Calculated properties

When a surface Si atom (bonded to 3 Si, and to O of the adsorbate; 2.0 Å below the adsorbate-free surface's top heavy atom) beside reacted MoO2Cl2 (turned into Cl3MoO2 (with Cl from the slab, on Si)) on dimerized Si(100) (2×1) with a monolayer of Cl, one on each dimer atom (surface coverage 0.85 nm⁻²) is calculated with HSE06 ΔSCF on r2SCAN+rVV10 geometries (remark: its lab check passed, but had no case like this; other products may be lower), the Si 2p3/2 BE (vs. E_vac of the adsorbate-free surface, one-point calibration to experiment) is 105.92 eV and the binding energy offset of the silicon 2p3/2 photoemission peak from the substrate's own peak is 0.85 eV. We ran r2SCAN ΔSCF on r2SCAN+rVV10 geometries on a surface Si atom (bonded to 4 O, and to O of the adsorbate; 1.5 Å below the adsorbate-free surface's top heavy atom) beside intact adsorbed iPrOH on dried a-SiO2 slab with a free OH coverage of 1.4 nm⁻² and strained Si exposed at the surface (surface coverage 0.69 nm⁻²) (remark: its lab check passed, but had no case like this; one small patch, and a learned potential made the glass; the surface is metastable, as it has a lower form; at best metastable, as a reacted form is lower) and found that its Si 2p3/2 BE (vs. E_vac of the adsorbate-free surface, one-point calibration to experiment) is 109.57 eV, its binding energy offset of the silicon 2p3/2 photoemission peak from the substrate's own peak is 0.76 eV, its initial-state component of the Si 2p3/2 binding energy shift with respect to the substrate line is 0.94 eV and its final-state (screening) contribution to the Si 2p3/2 binding energy shift from the substrate line is -0.18 eV.